HSEsol predicts that an atomically thin sheet of rhombohedral GeSb2Se2Te2 (R3m, no. 160) (2 layers) has a calculated E_g^dir of 0.293 eV.
GGA-PBEsol gives Zr substituting for Sc (site 2 of 2) in LaSc2RuO6 (R3) (12.5% Zr) an a-axis length of 5.460 Å, a c lattice constant of 14.45 Å, an average nearest-neighbor distance at the 6-coordinate dopant site of 2.111 Å and a relative change in volume per atom of 0.602 %.
GGA-PBE predicts that neutral As_Sb (site 2 of 3) in trigonal Ga4In2Sb3As3 (P3m1, no. 156) (36-atom cell) has an average outward displacement of the defect's nearest neighbors of -0.142 Å and a maximum atomic displacement in the host lattice of 0.173 Å.
LDA predicts that monoclinic ordered TiSi0.5Ge0.5 (C2/m, no. 12) has a density of states N(E) averaged over approximately E_F ± 0.2 eV of 0.543 states/eV per atom.
GGA-PBEsol gives a (001)-oriented surface of monoclinic NiPd (C2/m, no. 12) (4.3 Å film) a vacuum work function of 5.18 eV.
r²SCAN+D3(BJ) gives GaGeTe (R-3m) (remark: doubtful: it includes the strain energy of another functional's geometry) a formation energy from the elements of -0.28 eV atom⁻¹.
PBE+D3(BJ) gives an atomically thin sheet of trigonal GaScS3 (P3m1, no. 156) (1 layer) a calculated electronic band gap of 1.07 eV.
LDA gives Ge_P in hexagonal CuCaP (P63/mmc, no. 194) (1 in 8) a density of states N(E) averaged over approximately E_F ± 0.4 eV of 0.155 states/eV per atom.
HSE06@PBE predicts that an atomically thin sheet of tetragonal SnPbO2 (P4/nmm, no. 129) (2 layers) has an ionization potential of 5.89 eV.
PBE+D3(BJ) predicts that a (100)-oriented surface of tetragonal AgKTe (P4/nmm, no. 129) (14.2 Å film) has a calculated E_g^dir of 0.743 eV.
GGA-PBEsol predicts that neutral Vac_Al in wurtzite AlAs (36-atom cell) (remark: doubtful) has a net spin magnetization integrated over the cell of 0.243 μB and a highest spin magnetic moment among all atomic sites of 0.038 μB.
PBEsol+D3 predicts that neutral Vac_N (site 1 of 8) in monoclinic GeSi2N4 (Pm, no. 6) (28-atom cell, from the pure elements) (remark: doubtful: it includes the strain energy of another functional's geometry) has a formation energy E_f of 5.49 eV.
GGA-PBE gives rocksalt ZnO (remark: doubtful: it includes the strain energy of another functional's geometry) a formation energy from the elements of -1.27 eV atom⁻¹. Experimentally, ZnO (wurtzite, P63mc) has a formation enthalpy of -83.2 kcal/mol.
HSE03 gives monoclinic ordered Sc0.6Al0.4N (C2/m, no. 12) a calculated largest gap near E_F of 1.324 eV and a calculated electronic gap between occupied and empty levels of 1.324 eV.
GGA-PBEsol gives a (001)-oriented surface of monoclinic ordered Sn0.25Ge0.75 (C2/m, no. 12) (21.4 Å film, hydrogen-capped) (remark: doubtful) a density of states N(E) averaged over approximately E_F ± 0.2 eV of 0.023 states/eV per atom.
r²SCAN predicts that a film with its surfaces parallel to the (10-10) planes of TaN (about 8 Å thick, with V for the outermost Ta) has a vacuum work function of 3.19 eV.
LDA gives Zn_Co in rhombohedral Al4AgCo (R-3m, no. 166) (1 in 4) (remark: doubtful: it includes the strain energy of another functional's geometry) a substitution energy E_sub of 1.02 eV.
AM05 gives a (110)-oriented surface of cubic InN (12.5 Å film) a surface energy σ of 1.36 J/m2.
SevenNet-0 (machine-learned potential) gives neutral O_i in Pt (27-atom cell, from the pure elements) a formation energy E_f of 0.77 eV.
r²SCAN predicts that Bi substituting for Ge (site 2 of 3) in Si3Ge3N8 (Pm) (1 in 6) (remark: doubtful: the moment doesn't fit the electron count, so bands are partly filled on this k-mesh) has a net spin magnetization integrated over the cell of 0.501 μB and a highest spin magnetic moment among all atomic sites of 0.101 μB.
GGA-PBEsol gives a (001)-oriented surface of NaCl-type SrS (9.0 Å film) an ionization potential of 4.54 eV.
GGA-PBE gives the (010) surface of Nb2AsP (Imm2) (3.4 Å film) (remark: doubtful: it includes the strain energy of another functional's geometry) a surface energy σ of 1.78 J/m2.
r²SCAN+D3(BJ) gives a (110)-oriented surface of cubic AlN (F-43m, no. 216) (9.3 Å film) an E_vac − E_CBM of 2.69 eV. Measurements on AlN (phase not stated) find an electron affinity of 1.9 eV (clean surface, approximate).
GGA-PBEsol predicts that a (010)-oriented surface of monoclinic ordered Sc0.75In0.25N (C2/m, no. 12) (6.4 Å film) has an ionization potential of 4.20 eV.